{"formula": "wurtzite AlN", "sg": "P63mc", "case": "Mg on Al's site next to a vacancy of N, charge +1, spin 1/2, about Cs symmetry, nucleus: Al with 4 N at 1.86 to 1.92 Å, 2.97 Å from the atom with the most spin, mean of 2 alike", "xc": "r2SCAN on HSE06 geometries", "remark": "rough, as it's sensitive to the k-mesh; the isotropic part lacks core polarization", "²⁷Al isotropic hyperfine coupling constant [MHz]": 9.79, "²⁷Al dipolar hyperfine coupling b (A_∥ = a_iso + 2b) [MHz]": 0.70}
{"formula": "α-Al2O3", "sg": "R-3c", "case": "Hf on Al's site next to a vacancy of Al, charge -3, spin 1/2, about C1 symmetry, nucleus: Al with 6 O at 1.86 to 1.95 Å, part of the defect, 3.58 Å from the atom with the most spin", "xc": "DD-PBE0 on HSE06 geometries", "remark": "the isotropic part lacks core polarization", "²⁷Al isotropic hyperfine coupling constant [MHz]": 6.84, "²⁷Al dipolar hyperfine coupling b (A_∥ = a_iso + 2b) [MHz]": 0.57}